{"compound": "cubic Cs2NaAlF6", "space_group": "Fm-3m", "system": "+2% biaxial strain in the (001) plane", "method": "DFT-HSE06", "calculated band gap [eV]": 8.91}
{"compound": "trigonal Sn4HfS4Se6", "space_group": "#156", "system": "constrained to the Sn4GeS4Se6 lattice", "method": "r²SCAN0", "calculated band gap [eV]": 2.24}
{"compound": "hexagonal TiNbAlC", "space_group": "#186", "method": "DFT-HSE06", "calculated band gap [eV]": 0.00}
{"compound": "cubic CaYCdAg", "space_group": "#216", "method": "DFT-PBEsol", "calculated band gap [eV]": 0.00}
{"compound": "RhCuTe4", "space_group": "P2/m", "system": "+1.6% uniaxial strain along [100], other dimensions held", "method": "HSEsol", "calculated band gap [eV]": 0.00}
{"compound": "Ga3AlP2As2", "space_group": "Fmm2", "system": "+3.6% shear strain between [010] and [001]", "method": "DFT-HSE06", "calculated band gap [eV]": 1.73}
{"compound": "tetragonal MgPt2In", "space_group": "#139", "system": "+3% biaxial strain in (001), no Poisson relaxation", "method": "DFT-HSE06", "calculated band gap [eV]": 0.00}
{"compound": "tetragonal HfNb2Ru3", "space_group": "#123", "method": "optB88-vdW", "calculated band gap [eV]": 0.00}
{"compound": "monoclinic CsKWO2F4", "space_group": "#8", "system": "ε_biax = +3% in the (001) plane", "method": "DFT-HSE06", "calculated band gap [eV]": 4.77}
{"compound": "tetragonal KAg2CuO2", "space_group": "#139", "method": "DFT-HSE06", "remark": "doubtful", "calculated band gap [eV]": 0.83}
{"compound": "monoclinic Sb3Al2AsN2P2", "space_group": "#8", "system": "constrained to the In3Al2AsN2P2 lattice", "method": "DFT-HSE06", "calculated band gap [eV]": 0.00}
{"compound": "zincblende SiGe", "system": "ε_biax = -1.2% in the (110) plane", "method": "DFT-PBEsol", "calculated band gap [eV]": 0.29, "expt.": "Si0.5Ge0.5 (alloy, amorphous): optical gap 1.45 eV (film, hydrogenated a-Si,Ge:H, about 50 at.% Ge, glow discharge, Tauc plot)"}
{"compound": "triclinic MgZn2In2Se6", "space_group": "#1", "method": "DFT-r2SCAN", "calculated band gap [eV]": 1.45}
{"compound": "monoclinic NbTaAl6", "space_group": "#12", "method": "DFT-HSE06", "calculated band gap [eV]": 0.00}
{"compound": "monoclinic Mg2V2IBr7", "space_group": "#8", "method": "PBEsol+DMFT", "remark": "not the ground state", "calculated band gap [eV]": 2.41}
{"compound": "tetragonal Na3H2F", "space_group": "#139", "method": "DFT-r2SCAN", "calculated band gap [eV]": 4.50}
{"compound": "orthorhombic Sb2Se3", "system": "ε_biax = -1% in the (100) plane", "method": "RS-DDH", "calculated band gap [eV]": 1.27, "expt.": "unstrained Sb2Se3 (Pnma): band gap 1.2 eV (300 K)"}
{"compound": "Cu6TaVTe8", "space_group": "P-4m2", "method": "DD-r²SCANH", "calculated band gap [eV]": 1.44}
{"compound": "orthorhombic Na2PbI4", "space_group": "#65", "system": "ε_biax = +2.4% in the (001) plane", "method": "DFT-PBEsol", "calculated band gap [eV]": 2.86}
{"compound": "tetragonal MgAg2GeS4", "space_group": "#111", "system": "constrained to the MgAg2SnS4 lattice", "method": "DFT-PBEsol", "calculated band gap [eV]": 0.44}
{"compound": "Ti2NiAg", "space_group": "P4/mmm", "method": "rSCAN", "calculated band gap [eV]": 0.00}
{"compound": "monoclinic ZrSSe", "space_group": "#11", "system": "ε_biax = +1.5% in the (100) plane", "method": "DFT (LDA)", "calculated band gap [eV]": 0.21, "expt.": "ZrSSe (P-3m1): band gap 1.46 eV (single crystal, n-type, approximate)"}
{"compound": "Cr4Ir3Rh", "space_group": "I4/mmm", "method": "DFT-HSE06", "calculated band gap [eV]": 0.00}
{"compound": "orthorhombic SrO2", "space_group": "#63", "method": "GAM", "calculated band gap [eV]": 2.39}